Computed values

Q: What does DFT (r2SCAN) give for the recoil ejection of SiBr from the surface of Si(111) with singly terminated top-layer atoms (7.8 per nm² carrying Br instead of H, any others keeping H) (whole SiBr group kicked along the outward surface normal, 3 Si–Si bonds to the surface, group's Si atom 2.23 Å below the topmost atom, 1.15 nm² cell, 0 K) (remark: Bader's method divides the host's own bonds unreliably)?
A: The q_Bader of the kicked Si (before the kick) is 0.67 e and the mean Bader charge on the bonded Si neighbors before the kick is 0.01 e.

Task: estimate the DFT (r2SCAN) result for the recoil ejection of SiHCl2 from the surface of H-passivated Si0.5Ge0.5(100)-2×1 (one H on every dimer atom) after an uptake of 4.9 HCl/nm² (recoil group: whole SiHCl2, direction: outward normal, surface attachment: 1 Si-Ge bond, depth of group's Si below highest atom: 2.42 Å, cell: 1.22 nm², temperature: 0 K) (remark: Bader's method divides the host's own bonds unreliably).
Answer: q_Bader of the kicked Si (before the kick) 2.08 e and mean Bader charge on the bonded Ge neighbors before the kick -0.11 e